A Ga atom (bonded to 4 O at 1.84 to 1.92 Å) in a-InGaZnO4 (low density, 5.53 g/cc) (quenched sample no. 4, free of defects) was studied in HSE06 on r2SCAN geometries (remark: such values missed their lab check; a learned potential made the glass), where its quadrupole coupling C_Q of ⁷¹Ga equals 13.7 MHz.